First-principles data

AuSn(10$\bar{1}$0) [P6$_3$/mmc]/BaZnO$_2$(10$\bar{1}$0) [P3$_1$21] stack by r²SCAN+rVV10 (remark: this method failed a lab check: work of separation) => work of separation W$_{sep}$ 1.16 J m-2
Imma MgB7(001) on Pbcm CaNb2O4(010) by r²SCAN+rVV10 => work of separation W$_{sep}$ 1.70 J m-2, shortest distance across the interface 1.97 Å, interface dipole potential step ΔV 1.94 eV
Ga$_2$Te$_5$(101) [I4/m]/GaP(110) [F$\bar{4}$3m] stack by r²SCAN+rVV10 => work of separation W$_{sep}$ 0.89 J m-2, shortest distance across the interface 2.38 Å, interface dipole potential step ΔV -0.15 eV
AlTi$_4$N$_3$(0001) [P6$_3$/mmc]/RuO$_2$(100) [P4$_2$/mnm] stack by r²SCAN+rVV10 => work of separation W$_{sep}$ 5.89 J m-2, shortest distance across the interface 1.86 Å, contact potential -0.90 eV
Al(111) on N-ended Ta2N(−12−11) (ε-Fe2N structure) by r²SCAN+rVV10 (remark: this method failed its lab check) => work of separation W$_{sep}$ 2.56 J m-2, work of adhesion (lesser of the work of separation and twice the metal surface energy) 2.06 J m-2, Young–Dupré contact angle 0 deg
P42/mnm ZnF2(100) on P42/nmc HfO2(001) by r²SCAN+rVV10 => work of separation W$_{sep}$ 1.66 J m-2, shortest distance across the interface 1.89 Å, interface dipole potential step ΔV -0.07 eV
CuAl(10$\bar{1}$) [C2/m]/Pd$_4$Se(100) [P$\bar{4}$2$_1$c] stack by r²SCAN+rVV10 => work of separation W$_{sep}$ 4.29 J m-2, shortest distance across the interface 2.33 Å, contact potential -0.54 eV
RuAl(110) deposited on Zr-ended Zr$_2$SnC(0001) by r²SCAN+rVV10 => work of separation W$_{sep}$ 4.52 J m-2, work of adhesion (lesser of the work of separation and twice the metal surface energy) 4.52 J m-2, Young–Dupré contact angle 48 deg, interfacial distance 2.45 Å
GaS(0001) [P6$_3$/mmc]/Sr$_3$P$_2$O$_8$(0001) [R$\bar{3}$m] stack by r²SCAN+rVV10 => work of separation W$_{sep}$ 0.28 J m-2, shortest distance across the interface 3.11 Å, interface dipole potential step ΔV 0.26 eV
Fd-3m TiW(100) [bcc (100)] on I4/mmm Sr2ZnN2(001) by r²SCAN+rVV10 (remark: this method failed a lab check: work of separation) => work of separation W$_{sep}$ 2.02 J m-2
YSi$_2$(10$\bar{1}$1) [P6/mmm]/CuGaSe$_2$(110) [I$\bar{4}$2d] stack by r²SCAN+rVV10 (remark: this method failed a lab check: work of separation) => work of separation W$_{sep}$ 1.14 J m-2
TiAl(101) deposited on Pt-ended PtCoO$_2$(0001) by r²SCAN+rVV10 (remark: this method failed its lab check) => work of separation W$_{sep}$ 6.79 J m-2, work of adhesion (lesser of the work of separation and twice the metal surface energy) 4.09 J m-2, Young–Dupré contact angle 0 deg
MnPS$_3$(001) [C2/m]/Cu$_2$HgSiS$_4$(110) [Pmn2$_1$] stack by r²SCAN+rVV10 => work of separation W$_{sep}$ 0.24 J m-2, shortest distance across the interface 3.19 Å, interface dipole potential step ΔV -0.22 eV
W$_2$C(010) [Pbcn]/ZnO(10$\bar{1}$0) [P6$_3$mc] stack by r²SCAN+rVV10 (remark: this method failed a lab check: work of separation) => work of separation W$_{sep}$ 2.76 J m-2
La$_4$O$_4$Se$_3$(100) [Amm2]/GeTe(100) [Fm$\bar{3}$m] stack by r²SCAN+rVV10 => work of separation W$_{sep}$ 0.50 J m-2, shortest distance across the interface 2.57 Å, interface dipole potential step ΔV -1.23 eV
CoSn$_2$(110) [I4/mcm]/PtSn$_2$(111) [Fm$\bar{3}$m] stack by r²SCAN+rVV10 => work of separation W$_{sep}$ 1.56 J m-2, shortest distance across the interface 2.42 Å, contact potential 0.19 eV